{"formula": "C15H10O2", "sg": "P-1", "case": "under an applied pressure of 2 GPa", "xc": "evGW0@r2SCAN", "calculated smallest direct gap [eV]": 3.408}
{"formula": "ZnSiO3", "sg": "Ibam", "case": "-1% uniaxial strain along [001]", "xc": "LDA", "calculated smallest direct gap [eV]": 3.552}
{"formula": "Be2Hg3S5", "sg": "R3m", "case": "-2% [0001] uniaxial strain", "xc": "HSE06", "calculated smallest direct gap [eV]": 1.202}
{"formula": "scheelite-type BaWO4", "sg": "I41/a", "case": "+2% biaxial strain in the (100) plane, other dimensions held", "xc": "HSE06", "calculated smallest direct gap [eV]": 6.353, "E(ε) − E(0) [meV per atom]": 4.507, "direction-averaged in-plane stress σip (positive for tension) [GPa]": 2.334}
{"formula": "HfOSe", "sg": "P4/nmm", "case": "biaxially strained by -0.75% in the (110) plane", "xc": "DD-r2SCANH", "calculated smallest direct gap [eV]": 1.671}
{"formula": "ordered Mo0.75W0.25O3", "sg": "Cm", "xc": "rev-vdW-DF2", "calculated smallest direct gap [eV]": 1.547}
{"formula": "RbKOsO2F4", "sg": "Cm", "case": "at 16 GPa", "xc": "HSE06", "calculated smallest direct gap [eV]": 3.164}
{"formula": "ZrPb2O2Se2", "sg": "I4/mmm", "xc": "HSE06", "calculated smallest direct gap [eV]": 2.169, "harmonic mean of the directional hole effective masses [m0]": 0.257}